{"compound": "RbLi2CrO4", "space_group": "I-42m", "system": "AFM, alternating (001) planes", "method": "LDA+U", "remark": "doubtful: it includes the strain energy of another functional's geometry", "energy difference ΔE relative to the ferromagnetically initialised solution [meV per Cr atom]": -0.64}
{"compound": "IrCoPb2", "space_group": "P4/mmm", "method": "DFT (PBEsol)", "cell volume per atom [A^3/atom]": 18.1}
{"compound": "MnPd", "space_group": "P4/mmm", "system": "ε_[001] = +1.5%, uniaxial", "method": "rSCAN", "electronic DOS in a window of about ±0.4 eV centered on the Fermi energy [states/eV per atom]": 0.380, "largest local magnetic moment (spin contribution) [μ_B]": 4.018, "measured": "unstrained MnPd (CuAuI type, P4/mmm): ordered moment = 4.4 μB (for Mn, 298 K, neutron diffraction)"}
{"compound": "La2Rh3Cd", "space_group": "R-3m", "method": "DFT (PBEsol)", "min. optical phonon freq. at Γ (imag. as negative) [cm-1]": 44.37}
{"compound": "Hf2CoPd3Ge3", "space_group": "Amm2", "method": "DFT (PBEsol)", "mass per unit volume [g/cc]": 11.28, "avg. NN distance r_NN [Å]": 2.560, "lattice constant a [Å]": 3.928, "cell parameter along the b axis [Å]": 10.64, "c [Å]": 6.714, "average nearest-neighbor distance at the 11-coordinate Hf site [Å]": 2.910}
{"compound": "AlAsSSe3", "space_group": "P1", "system": "in the AlPSSe3 lattice", "method": "hybrid DFT (HSE06)", "avg. NN distance r_NN [Å]": 2.265, "average nearest-neighbor distance at the 4-coordinate As site [Å]": 2.287}
{"compound": "rock salt ZnO", "space_group": "Fm-3m", "system": "ε_[111] = -1.5%, uniaxial", "method": "HSEsol", "calculated electronic band gap [eV]": 2.66, "measured": "unstrained ZnO (phase not stated): band gap = 3.35 eV (bulk, listed as optical band gap)"}
{"compound": "HfGeO4", "space_group": "Cmmm", "system": "-2.4% equibiaxial strain in (100)", "method": "hybrid DFT (HSE06)", "maximum first-shell O–neighbour separation r_max [Å]": 2.041, "ε_⊥ (normal to the (100) plane) [%]": 1.235}
{"compound": "TiWAl10", "space_group": "P312", "system": "+1.5% biaxial strain in (0001), no Poisson relaxation", "method": "SCAN+rVV10", "remark": "doubtful", "largest local magnetic moment (spin contribution) [μ_B]": 0.740}
{"compound": "CrPt5P", "space_group": "P4/mmm", "system": "spins alternating (110) planes", "method": "DFT (PBEsol)", "mass per unit volume [g/cc]": 16.92, "avg. NN distance r_NN [Å]": 2.521}
{"compound": "V6WFe", "space_group": "Amm2", "method": "DFT (PBEsol)", "Debye temperature from elastic constants [K]": 365.1}
{"compound": "ordered Cd0.4Zn0.6Se", "space_group": "I-4m2", "method": "hybrid DFT (HSE06)", "calculated electronic band gap [eV]": 1.90}
{"compound": "FeRh2Zn", "space_group": "P4/mmm", "method": "PET-OMat-S (machine-learned potential)", "isotropic shear modulus μ (Hill approximation) [GPa]": 77.84, "Young's modulus E in the Hill approximation [GPa]": 203.7, "elastic modulus C11 [GPa]": 257.6, "elastic modulus C12 [GPa]": 149.9, "elastic modulus C13 [GPa]": 135.4, "elastic modulus C33 [GPa]": 242.3}
{"compound": "Ne", "space_group": "Fm-3m", "system": "external pressure of 4.5 GPa", "method": "revTPSS", "remark": "doubtful", "direction-averaged hole mass m_h (harmonic mean) [mₑ]": 3.673}
{"compound": "K2In2O2TeS", "space_group": "Pmm2", "method": "SevenNet-0 (machine-learned potential)", "min. optical phonon freq. at Γ (imag. as negative) [cm-1]": 12.00}
{"compound": "TiIr2Al5", "space_group": "I4/mmm", "method": "DFT (PBEsol)", "bulk modulus B [GPa]": 148}